At the binary-encounter-Bethe (BEB) theory on G0W0 levels//ωB97X-D3(BJ) level, gaseous TiCp2Cl2 (name: dichlorobis(cyclopentadienyl)titanium) (remark: not checked against measurements) shows a Maxwellian electron-impact ionization rate coefficient at Te = 2 eV of 1.3e-15 m³/s, a Maxwellian electron-impact ionization rate coefficient at Te = 3 eV of 9.4e-15 m³/s, a Maxwellian electron-impact ionization rate coefficient at Te = 5 eV of 5.5e-14 m³/s and a Maxwellian electron-impact ionization rate coefficient at Te = 10 eV of 2.6e-13 m³/s.
According to binary-encounter-Bethe (BEB) theory on G0W0 levels//ωB97X-D3(BJ), gaseous MoBr2(CO)4 (name: dibromotetracarbonylmolybdenum) (remark: not checked against measurements) has a Maxwellian electron-impact ionization rate coefficient at Te = 2 eV of 1.1e-15 m³/s, a Maxwellian electron-impact ionization rate coefficient at Te = 3 eV of 7.3e-15 m³/s, a Maxwellian electron-impact ionization rate coefficient at Te = 5 eV of 4.1e-14 m³/s and a Maxwellian electron-impact ionization rate coefficient at Te = 10 eV of 1.9e-13 m³/s.